{"formula": "pristine (100) surface of TiN", "case": "reaction Mo(MeCp)(CO)2(NO) → Mo(MeCp)(CO)2(NO)* (between the inhibitors; Mo(MeCp)(CO)2(NO) = dicarbonyl(methylcyclopentadienyl)(nitrosyl)molybdenum) at a full inhibitor layer of bis(dimethylamino)dimethylsilane (bound by SiMe2(NMe2)2 → SiC4H12N* + C2H6N*; 1.1 per nm²), 10 Pa gas pressure, 1.78 nm² cell", "xc": "transition-state theory on r2SCAN+rVV10", "remark": "not checked against measurements; from a constrained structure, not a true saddle; its electronic state is in doubt; the top may be a constrained point on the way into the layer; the top may be too high; with estimated vibrations", "log10 of the net rate per site in s⁻¹ at 250 °C, ignoring competing reactions": 1.4, "log10 of the net rate per site in s⁻¹ at 350 °C, ignoring competing reactions": 0.7}
{"formula": "a-HfO2 surface covered with fluorine at 6.7 atoms/nm²", "case": "bis(cyclopentadienyl)ruthenium adsorbed, 10 Pa gas pressure, 1.19 nm² cell", "xc": "transition-state theory on HSE06-D3(BJ)//r2SCAN+rVV10", "remark": "not checked against measurements; one patch of a glass that a learned potential made; the slab has a lower form", "log10(equilibrium coverage) of the molecularly adsorbed species at 250 °C, as a fraction of sites and with reactions neglected": -1.3}